Calculated properties

Task: estimate the HSE06 + transition-state theory with r²SCAN prefactors result for V_O defect in amorphous In-Zn oxide, In/Zn = 1/3 (153-atom model no. 7) (remark: a learned potential made the glass; not checked against measurements; corrected for the glass's own relaxation).
Answer: activation energy of the defect's diffusivity (charge +2, 100 to 400 °C) 1.22 eV and log10 of the diffusivity's Arrhenius prefactor in cm²/s (charge +2, 100 to 400 °C) -2.0

Q: What does LAK give for F in place of O in the a-Ta₂O₅ stack between TiN(001) electrodes, with an added 5.2 O/nm² (interface #1, 2.0 Å from the electrode's outermost atomic layer, first shell of 1 Ta and 1 Ti, 8.6×10¹³/cm²) (remark: one site in one model; not checked against measurements)?
A: The formation energy at the electrode's Fermi level (against F2 molecules and O2 molecules) is -0.51 eV.